According to r²SCAN+rVV10, Cs2CuMoS4 in Fddd has an energy offset ΔE to the next same-spin valence band of 0.02 eV.
According to r2SCAN, CaMgPtGa in Amm2 has a bulk modulus of 61 GPa.
According to r²SCAN shifted to the HSE06 gap, monoclinic CsO3 in No. 14 has an index of refraction at 589 nm along a principal axis tilted 9° from a of 1.51, a refractive index along the b axis at 589 nm of 1.60 and a refractive index at 589 nm for light polarized nearly perpendicular to the ab plane of 1.81.
According to r2SCAN, tetragonal CsIF4 in No. 140 has a ΔH_f of -2.05 eV/atom.